Simulation summary

short-circuited Mo(110)/wurtzite Al0.67Sc0.33N(0001)/Mo(110) capacitor, 8 cation planes thick, ordered alloy with zigzag chains of the rarer cation, bcc Mo strained to fit the film, single domain, with Ga in place of all the outermost cations at its top interface, polarized away from the top interface by PBEsol on r²SCAN+rVV10 geometries (remark: the same calculation in HSE06 missed its lab check; an interface reacted) => φ_Bn at the interface where P points from the electrode into the film 0.44 eV, electron barrier Φ_e at the interface with positive bound polarization charge 1.23 eV, hole injection barrier at the electrode from which the polarization points away 2.52 eV, Schottky barrier for holes Φ_Bp (P toward the contact) 1.73 eV
metal-ferroelectric-metal stack of (111)-oriented Pca2_1 Hf0.5Zr0.5O2 and Rh(111) electrodes at zero bias, 6 cation planes thick, ordered alloy, fcc Rh strained to fit the film, abrupt single-domain model, polarization counted from cubic fluorite, with 1/2 O removed and 1/2 F added for each outermost cation at its top interface, polarized away from the top interface by HSE06 band edges on the r²SCAN+rVV10 line-up (remark: this method missed its lab check) => φ_Bn at the interface where P points from the electrode into the film 2.17 eV, electron barrier Φ_e at the interface with positive bound polarization charge 2.60 eV, hole injection barrier at the electrode from which the polarization points away 3.54 eV, Schottky barrier for holes Φ_Bp (P toward the contact) 3.12 eV
short-circuited Mo(110)/Hf0.5Zr0.5O2(001)/Mo(110) capacitor with a polar Pca2_1 film, 8 cation planes thick, ordered alloy, bcc Mo strained to fit the film, abrupt single-domain model, polarization counted from cubic fluorite, with W in place of all the outermost cations and 1 O added for each outermost cation at its top interface, polarized toward the top interface by RPBE on r²SCAN+rVV10 geometries (remark: the same calculation in HSE06 missed its lab check) => electron barrier Φ_e at the interface with positive bound polarization charge 1.36 eV
short-circuited TiN(111)/Hf0.5Zr0.5O2(001)/TiN(111) capacitor with a polar Pca2_1 film and Ti-terminated electrodes, 8 cation planes thick, ordered alloy, rock-salt TiN strained to fit the film, abrupt single-domain model, polarization counted from cubic fluorite, with 1 O removed for each outermost cation at its top interface, polarized toward the top interface by RPBE on r²SCAN+rVV10 geometries (remark: the same calculation in HSE06 missed its lab check; a band edge is near the Fermi level in r2SCAN+rVV10, so carriers may spill into the film; electrons in the film probably pin an interface's barrier) => electron barrier Φ_e at the interface with positive bound polarization charge 0.10 eV
short-circuited Mo(110)/HfO2(001)/Mo(110) capacitor with a polar Pca2_1 film, 8 cation planes thick, bcc Mo strained to fit the film, abrupt single-domain model, polarization counted from cubic fluorite, with 1 O removed for each outermost cation at its top interface, polarized toward the top interface by RPBE on r²SCAN+rVV10 geometries (remark: the same calculation in HSE06 missed its lab check) => φ_Bn at the interface where P points from the electrode into the film 1.58 eV, electron barrier Φ_e at the interface with positive bound polarization charge 0.59 eV, hole injection barrier at the electrode from which the polarization points away 2.93 eV, Schottky barrier for holes Φ_Bp (P toward the contact) 3.92 eV
a shorted capacitor of polar (Pca21) Hf0.5Zr0.5O2 (001) between Ta-ended TaN(111) electrodes, 8 cation planes thick, ordered alloy, rock-salt TaN strained to fit the film, abrupt single-domain model, polarization counted from cubic fluorite, with 1/2 H added for each outermost cation at its top interface, polarized toward the top interface by PBEsol on r²SCAN+rVV10 geometries (remark: the same calculation in HSE06 missed its lab check; an electrode reconstructed) => φ_Bn at the interface where P points from the electrode into the film 0.84 eV, electron barrier Φ_e at the interface with positive bound polarization charge 0.87 eV, hole injection barrier at the electrode from which the polarization points away 3.23 eV, Schottky barrier for holes Φ_Bp (P toward the contact) 3.20 eV
short-circuited Pd(110)/wurtzite Al0.67Sc0.33N(0001)/Pd(110) capacitor, monodomain ferroelectric 8 cation layers thick, fcc Pd strained to be commensurate with it, less abundant cation ordered into zigzag chains, sharp interfaces by TASK on r²SCAN+rVV10 geometries (remark: the same calculation in HSE06 missed its lab check; the electrode is strained by up to 5.6%; an electrode reconstructed) => φ_Bn at the interface where P points from the electrode into the film 2.74 eV, electron barrier Φ_e at the interface with positive bound polarization charge 1.85 eV, hole injection barrier at the electrode from which the polarization points away 0.94 eV, Schottky barrier for holes Φ_Bp (P toward the contact) 1.82 eV
short-circuited Au(111)/wurtzite Ga0.67Sc0.33N(0001)/Au(111) capacitor, monodomain ferroelectric 8 cation layers thick, fcc Au strained to be commensurate with it, less abundant cation ordered into zigzag chains, sharp interfaces by RPBE on r²SCAN+rVV10 geometries (remark: the same calculation in HSE06 missed its lab check) => φ_Bn at the interface where P points from the electrode into the film 2.13 eV, electron barrier Φ_e at the interface with positive bound polarization charge 1.61 eV, hole injection barrier at the electrode from which the polarization points away 1.02 eV, Schottky barrier for holes Φ_Bp (P toward the contact) 1.54 eV